Q: What does HSE06 on r2SCAN geometries give for an O atom (bonded to 3 In and 1 Zn at 1.96 to 2.18 Å) in amorphous In-Ga-Zn-O (In:Ga:Zn = 2:2:1) (defect-free, quenched sample 8) (remark: such values missed their lab check; a learned potential made the glass)?
A: The ¹⁷O quadrupolar coupling constant C_Q is 1.21 MHz.

Task: estimate the DFT (PBEsol) result for CaHfO3 in its perovskite form ((001) film at +2% biaxial strain, space group P21/m, pseudocubic axes a ≤ b) (remark: the same calculation in r2SCAN+rVV10 missed its lab check; r2SCAN+rVV10 missed a lab check of how strain shifts anatase's soft mode).
Answer: frequency of the soft mode polarized along a 102 cm^-1, soft-mode frequency ωs in the b direction 73 cm^-1, soft TO mode frequency for E ∥ c 160 cm^-1, relative contribution of the soft mode to the lattice dielectric constant along a 0.24, soft-mode share of the b-axis lattice permittivity 0.52 and relative contribution of the soft mode to the lattice dielectric constant along c 0.13

Task: estimate the B2GP-PLYP-D3(BJ)//ωB97X-D3(BJ) result for the gas-phase ion-pair formation e⁻ + AlH2(tBu) → AlH(tBu)⁺ + H⁻ + e⁻ (remark: not checked against measurements).
Answer: reaction threshold energy from thermochemistry at 0 K 9.31 eV

Task: estimate the DFT (r2SCAN) result for an O atom (bonded to 2 In and 2 Zn; 2.63 Å from the defect) at an O vacancy (charge 0; the missing O was bonded to 2 Ga and 1 Zn; nearest metals Ga at 1.4 Å, Ga at 1.4 Å, Zn at 2.1 Å, In at 3.1 Å and Zn at 3.2 Å) in amorphous In-Ga-Zn oxide (In:Ga:Zn = 1:1:2) (remark: not checked against measurements; a learned potential made the glass; with the core hole its sign may differ).
Answer: initial-state contribution to the O 1s binding energy shift from the average over O atoms in the defect-free film 0.04 eV and change in the atom's initial-state O 1s binding energy on introducing the defect 0.22 eV

Q: What does ωB97M-V//ωB97X-D3(BJ) give for the gas-phase dissociation BF3(SMe2)⁻ (in loosely held pieces) → BF3⁻ + Me2S (remark: not checked against measurements)?
A: The dissociation energy at 0 K is 1.32 eV.

Task: estimate the optB88-vdW//r2SCAN+rVV10 result for the reaction RuCpEt(CO)2 → Ru(C5H5)(CO)2* + Et* (RuCpEt(CO)2 = dicarbonyl(cyclopentadienyl)(ethyl)ruthenium) on clean (110) surface of molybdenum (1.12 nm² cell) (remark: not checked against measurements).
Answer: ΔE_rxn (separated reactants → adsorbed products, surface annealed) -4.77 eV

Task: estimate the r2SCAN+rVV10 result for the ligand transfer F* + AlCl(CH3)2 → Cl* + AlF(CH3)2, which hands Cl to a top Hf atom (originally bonded to 5 F and 3 O) on fluorinated m-HfO2(-111) with 18.3 F/nm² (1.31 nm² cell) (remark: this method missed its lab check on barriers; a lower path may exist; the starting site has a lower form; the surface is metastable, as it has a lower form).
Answer: activation energy from the adsorbed state 0.75 eV, ETS − E_separated reactants -0.71 eV and Ea,rev (from the adsorbed products) 0.34 eV

Task: estimate the r2SCAN+rVV10 result for the reaction H* → H(g) (desorption of a radical) at a surface Si atom at a step's edge on vicinal 4H-SiC(000-1) surface with bilayer steps and H termination (2.62 nm² cell) (remark: not checked against measurements).
Answer: desorption energy 3.90 eV

Q: What does hybrid DFT (HSE06) give for a Si dangling bond (backed by one Ge, one O and one Si) with added OH near the interface of HfO2/SiO2 on Si0.5Ge0.5(001) strained to Si (0.6 Å into the Si0.5Ge0.5 from interface 1, the upper (001) face of Si0.5Ge0.5 against SiO2) (remark: one site in one model; shallow levels aren't counted; a lower structure may be missing)?
A: The charge state with the lowest formation energy at every Fermi level in the Si0.5Ge0.5 gap is 0.00 e.

Q: What does harmonic transition-state theory on rev-vdW-DF2 give for the reaction Mo((CH3)3CNH)(NH3)* → Mo((CH3)3CNH2)(NH2)* on Mo/N-terminated β-Mo2N(001) (remark: this method missed its lab check on barriers; the program warned about an electronic state; further bonds break past the saddle)?
A: The log10 of the rate constant of the forward reaction in s⁻¹ at 200 °C is 2.2, the log10 of the rate constant of the forward reaction in s⁻¹ at 300 °C is 4.0, the log10 of the rate constant of the forward reaction in s⁻¹ at 400 °C is 5.3 and the common logarithm of the rate constant of the back reaction in s⁻¹ at 300 °C is 3.6.

Task: estimate the PBEsol on rescaled r2SCAN geometries result for Ir (space group Fm-3m) (remark: not checked against measurements).
Answer: bulk ballistic conductance per unit area along [10-1] at room temperature 2.04 ×10¹⁵ S/m²

Q: What does B3LYP-D4/C-PCM give for Si(CH3)3–OH + HF·H3O⁺ (aqueous Si–O cleavage, low-k OSG cluster model) (3 further explicit waters, etchant at 1 mol/L, its parts already together, direct path with no adduct) (remark: this method missed its lab check)?
A: The free-energy increase ΔG at 25 °C between the two states identified by ωB97M-V as setting the barrier is 66.3 kJ/mol.

Task: estimate the ωB97X-D3(BJ) result for the gas-phase protolysis Pt(MeCp)(CH3)3 + HCl → Pt(MeCp)(CH3)2Cl + CH4.
Answer: molar entropy of the transition structure for elementary step 1 of 2 on the singlet PES relative to the separated reactants (298 K, 1 bar) -164.5 J/(mol K) and ΔZPVE (TS minus isolated reactants, singlet PES, step 1 of 2) 4.3 kJ/mol

Q: What does LAK on r2SCAN geometries give for an O atom (of a hydroxyl; neighbours Zn at 1.95 Å (which has 4 O), In at 2.17 Å (4 O); H at 0.984 Å; 0.98 Å from the defect) at interstitial H (charge -1; as a hydroxyl; nearest metals Ga at 2.5 Å, Zn at 2.5 Å, In at 2.6 Å, In at 2.6 Å and Zn at 3.3 Å) in a-InGaZnO4 cooled at a rate of 3 × 10¹² K/s (remark: such values missed their lab check; a learned potential made the glass; it may ionize in a larger cell; metals trap two of the electrons, and in HSE06 such forms are almost never as stable as charge +1)?
A: The ¹⁷O quadrupolar coupling constant C_Q is -4.59 MHz and the asymmetry parameter of the nuclear quadrupole interaction is 0.64.

Q: What does DFT (r2SCAN) give for H(i) diffusion in Nb2N (space group P-31m) (remark: not checked against measurements; reaching this path from the most stable site may cost more)?
A: The activation energy for migration in the (001) plane neglecting zero-point energy is 0.52 eV and the migration energy Em within the (001) plane including zero-point energy is 0.59 eV.

Q: What does hybrid DFT (HSE06) give for H at an interstitial site in amorphous In-Ga oxide (In:Ga = 1:5 at. ratio) (180-atom sample no. 7, Fermi level at the conduction band minimum, against ½H2) (remark: a learned potential made the glass; not checked against measurements)?
A: The formation energy at the most stable site in charge state +1 is -0.56 eV and the formation energy at the most stable site in charge state -1 (hydride only at charge -1) is 0.43 eV.